First-principles data

HSE run on ZrIr2Cu (P4/mmm), neutral interstitial carbon atom (C_i), pure-element reservoirs, 32-atom supercell (remark: doubtful: it includes the strain energy of another functional's geometry) finished: formation energy = -0.6 eV
PET-MAD-S 1.6 (machine-learned potential) run on Y2AgZn4Al3 (P-4m2), neutral zinc vacancy (V_Zn) (site 3 of 3), pure-element reservoirs, 30-atom supercell finished: formation energy = 0.7 eV
r2SCAN+D3(BJ)-ATM run on Y2LuAlO6 (R-3), neutral oxygen vacancy (V_O), pure-element reservoirs, 30-atom supercell finished: formation energy = 7.1 eV
r²SCAN run on SrIn2N2 (P63/mmc), neutral strontium vacancy (V_Sr), pure-element reservoirs, 40-atom supercell (remark: doubtful) finished: formation energy = 5.0 eV
r²SCAN run on skutterudite CeRu4P12, neutral phosphorus vacancy (V_P), pure-element reservoirs, 34-atom supercell (remark: doubtful: it includes the strain energy of another functional's geometry) finished: formation energy = 3.4 eV
PET-OMAD-S (machine-learned potential) run on Ti3NbC2N2 (Cmmm), neutral carbon vacancy (V_C), pure-element reservoirs, 32-atom supercell finished: formation energy = 0.7 eV
AM05 run on Ge6SiC (P1), neutral Ge vacancy (site 1 of 6), 32-atom cell, from the pure elements (remark: doubtful: it includes the strain energy of another functional's geometry) finished: formation energy = 1.5 eV
r2SCAN+D3(BJ) run on As (arsenic) (P-3m1), neutral vacancy (V_As), pure-element reservoirs, 36-atom supercell finished: formation energy = 1.9 eV
r2SCAN+D4 run on CsK3Cu2P2 (Pm), neutral potassium vacancy (V_K) (next to 2 Cs, 4 Cu, 5 K and 4 P), pure-element reservoirs, 32-atom supercell (remark: doubtful: it includes the strain energy of another functional's geometry) finished: formation energy = 0.9 eV
LDA run on CuInS2 (copper indium disulfide) (R3m), neutral sulfur vacancy (V_S) (next to 3 Cu and 1 In), pure-element reservoirs, 28-atom supercell (remark: doubtful: it includes the strain energy of another functional's geometry) finished: formation energy = 1.6 eV
r²SCAN run on Ba3CaMg (Cmcm), neutral antisite barium on the calcium sublattice (Ba_Ca), pure-element reservoirs, 30-atom supercell finished: formation energy = 0.1 eV
r²SCAN run on NbV2Mo (P4/mmm), neutral molybdenum vacancy (Vac_Mo), pure-element reservoirs, 32-atom supercell finished: formation energy = 3.4 eV
PET-OMat-S (machine-learned potential) run on Nb3MoRu2 (P4/mmm), neutral Ru-on-Nb antisite (14-fold site), 24-atom cell, from the pure elements finished: formation energy = 1.0 eV
HSE run on ScZnRhO4 (Imma), neutral Zn vacancy, 28-atom cell, from the pure elements (remark: doubtful: it includes the strain energy of another functional's geometry) finished: formation energy = 5.6 eV
PET-OMAD-S+D3(BJ) (machine-learned potential) run on Mo4SSe6Te (Pm), neutral Mo vacancy (site 3 of 4), 24-atom cell, from the pure elements (remark: doubtful: the cell, or its vacuum, may be too small for this result) finished: formation energy = 3.9 eV
SevenNet-0 (machine-learned potential) run on Sc6Rh5Ge (Immm), neutral antisite germanium on the rhodium sublattice (Ge_Rh) (site 3 of 3), pure-element reservoirs, 24-atom supercell finished: formation energy = 0.7 eV